{"compound": "aqueous Si(OH)3-H + H2O reaction (Si-H cleavage)", "system": "extra explicit H2O: 3, medium: pure water, mechanism: associative", "method": "B3LYP-D4/C-PCM", "remark": "this method missed its lab check", "free energy difference at 25 °C between the two points that fix the ωB97M-V barrier (upper minus lower) [kJ/mol]": 110.2}